hybrid DFT (HSE06) gives In3N2Sb [P31m] (+2% uniaxial strain along [0001], other dimensions held) a DOS within ~0.4 eV of EF of 0.163 states/eV per atom. TM predicts that Al4Mn4WCr3Mo4 [P-43m, cubic] has a DOS within ~0.4 eV of EF of 0.652 states/eV per atom, a spin polarization near the Fermi level of -66.90 % and a largest on-site spin moment of 1.466 μB. N12 predicts that Sn5S3Se6Te [P3m1] has a DOS within ~0.4 eV of EF of 0.181 states/eV per atom. DFT (r2SCAN) gives CdZnCo2La2 [P-3m1, trigonal] (lattice fixed to that of La2Pd2ZnCd) a DOS within ~0.4 eV of EF of 1.171 states/eV per atom, a spin polarization near the Fermi level of -39.28 % and a largest on-site spin moment of 1.708 μB. DFT (r2SCAN) predicts that Ir2Ti4Si3Ge [Amm2, orthorhombic] has a DOS within ~0.4 eV of EF of 0.488 states/eV per atom. r2SCAN+D3(BJ) gives Pt2Ta2HfS10 [C2/m, monoclinic] ((001) biaxial strain, ε = +3%) a DOS within ~0.4 eV of EF of 0.319 states/eV per atom, a total energy per atom referenced to zero strain of 9.604 meV atom⁻¹ and a mean in-plane stress σ∥ (positive = tensile) of 2.484 GPa. DFT (r2SCAN) predicts that NiMnSrGe2 [C2, monoclinic] has a DOS within ~0.4 eV of EF of 0.519 states/eV per atom, a spin polarization near the Fermi level of -5.32 %, a largest on-site spin moment of 3.960 μB and a relative energy vs. I-4m2 ordering of 20.10 meV atom⁻¹. OFR2 gives Mn3IrRhSe8 [Cm] (at 1 GPa) (remark: not the ground state) a DOS within ~0.4 eV of EF of 0.329 states/eV per atom, a spin polarization near the Fermi level of 36.95 % and a largest on-site spin moment of 4.152 μB. MS0 predicts that TlFe2Te3 [Cmcm, orthorhombic] (up-up-down-down antiferromagnetic order) has a DOS within ~0.4 eV of EF of 0.493 states/eV per atom and a largest on-site spin moment of 2.546 μB. r2SCAN+rVV10 predicts that In2B4PSb5 [P3m1, trigonal] ((0001) biaxial strain, ε = +1.5%) has a DOS within ~0.4 eV of EF of 0.314 states/eV per atom and a mean in-plane stress σ∥ (positive = tensile) of 2.577 GPa. DFT (r2SCAN) predicts that AgNiCo2Mo4 [Pmm2, orthorhombic] (lattice fixed to that of Mo4Co2CuNi) has a DOS within ~0.4 eV of EF of 0.772 states/eV per atom. DFT-LDA gives C14 Laves phase Co2Ta (uniaxial ε_[11-20] = +4.5%, ε⊥ = 0) a DOS within ~0.4 eV of EF of 1.511 states/eV per atom. DFT (PBEsol) predicts that Al8Ru2Ni3Rh3 [P4/mmm, tetragonal] (+1% equibiaxial strain in (001), other strain components zero) has a DOS within ~0.4 eV of EF of 0.356 states/eV per atom, a total energy per atom referenced to zero strain of 3.583 meV atom⁻¹ and a mean in-plane stress σ∥ (positive = tensile) of 4.268 GPa. SG4 gives Yb4SiSe3 [Pmmm, orthorhombic] a DOS within ~0.4 eV of EF of 0.552 states/eV per atom. DFT (PBEsol) predicts that NiPd2Fe3 [Imma, orthorhombic] (+1.6% equibiaxial strain in (001), other strain components zero) has a DOS within ~0.4 eV of EF of 0.750 states/eV per atom, a spin polarization near the Fermi level of -54.40 %, a largest on-site spin moment of 2.935 μB, a total energy per atom referenced to zero strain of 8.238 meV atom⁻¹ and a mean in-plane stress σ∥ (positive = tensile) of 6.353 GPa. DFT (PBEsol) predicts that V2GeO6 [C2/m] (spins ferromagnetic) (remark: doubtful: the average over energy may be far from the value at the Fermi level itself, and can even change the other way) has a DOS within ~0.4 eV of EF of 0.540 states/eV per atom. DFT-LDA gives VBe12 [I4/mmm, tetragonal] a DOS within ~0.4 eV of EF of 0.241 states/eV per atom, a spin polarization near the Fermi level of -0.05 % and a largest on-site spin moment of 0.167 μB. optB88-vdW gives RhV [Pmma, orthorhombic] a DOS within ~0.4 eV of EF of 1.155 states/eV per atom. DFT (r2SCAN) predicts that MoNb4Si3 [I4/mcm, tetragonal] has a DOS within ~0.4 eV of EF of 0.560 states/eV per atom. r2SCAN+D3(BJ) gives 4Hb-tantalum disulphide ((0001) biaxial strain, ε = +1%) a DOS within ~0.4 eV of EF of 0.521 states/eV per atom, a total energy per atom referenced to zero strain of 2.968 meV atom⁻¹ and a mean in-plane stress σ∥ (positive = tensile) of 2.454 GPa. DFT (r2SCAN) predicts that YSc2Hf3N6 [C2/m] (+2% biaxial strain in the (010) plane) has a DOS within ~0.4 eV of EF of 0.243 states/eV per atom, a total energy per atom referenced to zero strain of 14.56 meV atom⁻¹ and a mean in-plane stress σ∥ (positive = tensile) of 9.738 GPa. DFT (PBEsol) gives HfTaW2O8 [C2/m] (remark: doubtful: the cells may be in different spin or electronic states, so their differences needn't come from the stated change) a DOS within ~0.4 eV of EF of 0.527 states/eV per atom. DFT (PBEsol) predicts that CuGa2Te4 [C2] has a DOS within ~0.4 eV of EF of 0.480 states/eV per atom and a relative energy vs. I-42m ordering of -4.684 meV atom⁻¹. r2SCAN+rVV10 gives Si8Ge3C3Sn2 [Pm, monoclinic] a DOS within ~0.4 eV of EF of 0.100 states/eV per atom. DFT (r2SCAN) gives Co10Cu2MoW3 [P4/mmm, tetragonal] (at 2.5 GPa) a DOS within ~0.4 eV of EF of 0.695 states/eV per atom and a spin polarization near the Fermi level of -22.06 %. MS1 gives Ag4Pd3Mn [Immm, orthorhombic] (FM) a DOS within ~0.4 eV of EF of 0.322 states/eV per atom, a spin polarization near the Fermi level of -11.49 % and a largest on-site spin moment of 4.247 μB. DFT (r2SCAN) predicts that Cu2La2O5 [Pbam, orthorhombic] ((001) biaxial strain, ε = -2.4%) has a DOS within ~0.4 eV of EF of 0.235 states/eV per atom and a mean in-plane stress σ∥ (positive = tensile) of -6.903 GPa. DFT-LDA gives Bi3Ca7O2 [I4/mmm, tetragonal] a DOS within ~0.4 eV of EF of 0.449 states/eV per atom. DFT (r2SCAN) gives V2Ta3Mo2C7 [R3m] a DOS within ~0.4 eV of EF of 0.485 states/eV per atom. PBEsol+SOC predicts that Li [I4/mmm] has a DOS within ~0.4 eV of EF of 0.482 states/eV per atom. hybrid DFT (HSE06) gives Ga2In4N3As3 [P3m1, trigonal] ((0001) biaxial strain, ε = +2.25%) a DOS within ~0.4 eV of EF of 0.081 states/eV per atom. DFT (PBEsol) predicts that Ta4Zr4SiGe3 [Pm, monoclinic] has a DOS within ~0.4 eV of EF of 0.550 states/eV per atom, a Hill-averaged shear modulus GH of 93.52 GPa, a polycrystalline Young's modulus (Hill) of 236.8 GPa, a polycrystalline Poisson's ratio ν (Hill average) of 0.266, a polycrystalline longitudinal elastic wave velocity vl of 5.335 km/s and a vt (polycrystal) of 3.013 km/s.